DFT results

The Ti_{i} defect in 4H-silicon carbide (4H polytype, charge +2, 2 unpaired electrons) was studied in HSE06 hybrid DFT (remark: from a small supercell, whose images affect the defect strongly), where its shortest Ti–C distance around Ti (×3) equals 2.08 Å, its radial force constant kr between Ti and each of its 3 nearest C neighbours equals 10.5 eV/Å², its shortest Ti–Si distance around Ti (×3) equals 2.21 Å, its radial force constant kr between Ti and each of its 3 nearest Si neighbours equals 15.4 eV/Å², its interatomic distance r between Ti and its 4th–6th closest C atoms equals 2.34 Å and its radial spring constant between titanium and the 4th to 6th closest carbon atoms equals 3.2 eV/Å².